{"formula": "Co-Ru-Pt-Al compound CoRu2Pt2Al4", "sg": "I4/mmm", "xc": "r2SCAN", "mean atomic volume [Å³ per atom]": 13}